First-principles data

[TPSS] VAlBi in P3112, #151 (remark: doubtful: it includes the strain energy of another functional's geometry): formation energy = 0.20 eV per atom
[PET-MAD-S 1.6+D3(BJ) (machine-learned potential)] MoPBr in P63mc, #186, 2D sheet, 1-layer-thick film: formation energy = -0.26 eV per atom
[GGA-PBE] KAg3 in Pm-3m, #221: formation energy = 0.27 eV per atom
[GGA-PBEsol] Ge8S2Te5Se, 2D sheet: formation energy = -0.06 eV per atom
[LDA] Hf2Ti2NbC4N in Imm2, #44 (remark: doubtful: it includes the strain energy of another functional's geometry): formation energy = -1.21 eV per atom
[SevenNet-l3i5 (machine-learned potential)] Ti2Ni2SiGe in Pmn21, #31: formation energy = -0.79 eV per atom
[r²SCAN] Fe2CoNi2 in Cm, #8 (remark: doubtful: it includes the strain energy of another functional's geometry): formation energy = -0.03 eV per atom
[SevenNet-l3i5+D3(BJ) (machine-learned potential)] Cs2SnBrClI4 in I4mm, #107: formation energy = -1.35 eV per atom
[PBE+D3(BJ)] VSn2S2Se4 in C2/m: formation energy = -0.47 eV per atom
[LDA] Bi2Sb4Te5Se in P3m1: formation energy = -0.14 eV per atom
[PET-OMat-S (machine-learned potential)] Hf2VC3 in C2/m: formation energy = -0.74 eV per atom
[r2SCAN+D3(BJ)] NaLiTa2O6 in R3, #146: formation energy = -2.89 eV per atom